Calculated properties

With r2SCAN on HSE06 geometries, we obtain for lanthanum incorporated on the hafnium sublattice next to nitrogen incorporated on the oxygen sublattice (La_{Hf}–N_{O}) in baddeleyite-type hafnia (charge -1, spin 1/2, on the O site with 4 Hf at a mean 2.20 Å, about C1 symmetry, nucleus: Hf with 6 O at 2.04 to 2.29 Å and 1 N at 2.22 Å, 2.22 Å from the atom with the most spin) (remark: this charge is never the stable one; the isotropic part lacks core polarization) a ¹⁷⁷Hf Fermi contact hyperfine interaction of -13.3 MHz and a ¹⁷⁷Hf anisotropic hyperfine parameter b (A∥ = a + 2b) of 1.17 MHz.